DFT results

r2SCAN meta-GGA predicts that an In atom (bonded to 7 O; to 6 O without the defect; 3.19 Å from the defect) at an O vacancy with one H 3.7 Å away (charge -1; as H on metal; the missing O was bonded to 3 In; the metals nearest to the vacant site are In at 1.9 Å, In at 2.0 Å, In at 2.4 Å, In at 2.7 Å and Zn at 4.0 Å) in amorphous InZnO_x (In/Zn = 5/1) (remark: not checked against measurements; a learned potential made the glass; the structure isn't a minimum in HSE06; it may ionize in a larger cell; metals trap two of the electrons, and in HSE06 such forms are almost never as stable as charge +1; without the cell's charged background, about 0.2 eV higher per unit of positive charge; with the core hole its sign may differ) has an In 1s XPS binding energy shift (initial-state approximation) referenced to the mean of all In sites in the defect-free film of 0.23 eV and an initial-state contribution to the In 1s binding energy shift, referenced to the same atom with no defect present of -0.15 eV. r2SCAN with HSE06 band edges gives potassium replacing indium (K_In) in ordered In0.25Al0.75As (P-43m) (an ordered alloy) (remark: may be too deep) a (+1/0) thermodynamic transition level above the valence band edge of 0.45 eV and a (+1/0) thermodynamic transition level below the conduction band edge of 1.70 eV. rev-vdW-DF2//r2SCAN+rVV10 predicts that ClF3/hydroxylated bixbyite In2O3(111), bridging OH density 3.4 nm⁻² (coverage 0.56 per nm², intact) (remark: not checked against measurements; partly dissociated, with a bond stretched by over 18%; at best metastable, as a reacted form is lower in r2SCAN+rVV10) has an E_ads (negative for stable adsorption) of -1.65 eV. harmonic transition-state theory on r2SCAN+rVV10//rev-vdW-DF2 predicts that the reaction CH2N* → CH2* + N* on Sc/Si-terminated ScSi(010) (axes c < a < b) (remark: the same calculation in rev-vdW-DF2 missed its lab check on barriers) has a log10 of the rate constant of the forward reaction in s⁻¹ at 200 °C of 0.4, a log10 of the rate constant of the forward reaction in s⁻¹ at 300 °C of 2.6, a log10 of the rate constant of the forward reaction in s⁻¹ at 400 °C of 4.0 and a log₁₀(k_−1/s⁻¹), reverse step, per site with θ = 1 for each reacting adsorbate, T = 300 °C of 3.4. HISS predicts that La on Hf's site next to interstitial Cu in monoclinic HfO2 (P21/c) (net spin 1 μB at charge -1 and 0 μB at charge -2) (remark: one charge is never the lowest (negative U); such values missed their lab check) has a lattice relaxation energy in charge state -1, starting from the relaxed structure of charge state -2 of 1.07 eV, a dimensionless Huang–Rhys coupling constant S for the defect relaxing in charge state -1 from its charge -2 geometry of 29, an effective phonon energy ħΩ in charge state -1, along the -1/-2 configuration coordinate of 30 meV, a lattice relaxation energy in charge state -2, starting from the relaxed structure of charge state -1 of 1.04 eV, a dimensionless Huang–Rhys coupling constant S for the defect relaxing in charge state -2 from its charge -1 geometry of 27 and an effective phonon energy ħΩ in charge state -2, along the -1/-2 configuration coordinate of 32 meV. rev-vdW-DF2 predicts that an ordered monolayer of the alkyne C12H5F17 (R-C≡CH → RCC* + ½ H2, R = 1H,1H,2H,2H-perfluorodecyl) on unmodified copper (100) (3.16 molecules per nm², 1 per cell) (remark: not checked against measurements) has a per-molecule reaction energy ΔEr (from the uncoated surface and gaseous reactant, ΔEr < 0 favorable) of -1.73 eV, a SAM formation energy per area vs the unfunctionalized surface and gas-phase precursor (favorable when negative) of -5.5 eV/nm² and a bare-substrate work function of 4.81 eV. transition-state theory on RPBE//r2SCAN+rVV10 predicts that the reaction Ga(CH3)3(g) → Ga(CH3)2* + CH3* (dissociative adsorption) at two atoms of one trimer (bare As and bare As) on clean InAs(111)B(2×2) slab (1.92 nm² cell) (remark: r2SCAN+rVV10 missed its lab check on barriers) has a log10 of the gas-surface reaction rate in s⁻¹ per free site at a reactant gas pressure of 1 Torr and 400 °C of -14.4, a log10 of the gas-surface reaction rate in s⁻¹ per free site at a reactant gas pressure of 1 Torr and 550 °C of -11.7 and a log10 of the gas-surface reaction rate in s⁻¹ per free site at a reactant gas pressure of 1 Torr and 700 °C of -9.8. DD-r2SCAN gives Mn on Hf's site in HfSiO4 (I41/amd) (net spin 4 μB at charge +1 and 3 μB at charge 0) (remark: the spin is unsure) a (+1/0) thermodynamic transition level above the valence band edge of 1.35 eV and a (+1/0) thermodynamic transition level below the conduction band edge of 7.23 eV. DD-PBE0 on HSE06 geometries predicts that scandium replacing lanthanum (Sc_La) in hexagonal lanthanum sesquioxide (P-3m1) (charge -1, spin 1/2, about Cs symmetry, nucleus: La with 7 O at 2.39 to 2.84 Å, 3.75 Å from the atom with the most spin, mean of 2 alike) (remark: the cell is far too small for this state) has a net unpaired spin inside the atomic Voronoi polyhedron of 0.092 electrons. HSE06-D3(BJ)//r2SCAN+rVV10 predicts that the etch step (*Si)(*SiH)2Si(OH) + HF(g) → (*SiH)2SiF(OH) + *SiH (HF breaking the Si-Si back bond) on H/Si(110) at a coverage of one H on every top-layer Si atom (1.25 nm² cell) (remark: not checked against measurements) has an E_ads of the reactant (negative if bound) of -0.43 eV and an energy of reaction (infinitely separated reactants to product) of -0.73 eV. LAK on r2SCAN geometries predicts that an In atom (bonded to 6 O; 3.19 Å from the defect) at interstitial H (charge -1; as a hydroxyl; nearest metals Zn at 2.5 Å, Ga at 2.7 Å, In at 2.7 Å, Zn at 2.7 Å and In at 2.9 Å) in amorphous In-Ga-Zn-O (In:Ga:Zn = 3:1:1) (remark: such values missed their lab check, which had only other elements; a learned potential made the glass; it may ionize in a larger cell; metals trap two of the electrons, and in HSE06 such forms are almost never as stable as charge +1) has a quadrupole coupling constant C_Q of ¹¹⁵In of -252 MHz. ωB97M-V/C-PCM//B3LYP-D4 predicts that Ga-O bond cleavage by HF in aqueous solution in Ga(OH)2(H2O)-OZn(OH)(H2O)2 (a cluster model for In, Ga, Zn or Sn oxides such as IGZO or ITO) (3 further explicit waters, etchant at 1 mol/L, a path on which the metal first binds the new group) (remark: this method missed its lab check; the change with temperature is unreliable; the metal has fewer neighbors than in many solids, so may react far more easily than its film; the metal may hold too few waters; ωB97M-V's barriers on metals are below measured ones; forms with a further bridge, which can be much lower, were left out) has a log₁₀(k_TST/s⁻¹) per bond (80 °C, [etchant] = 1 M) of 7.4.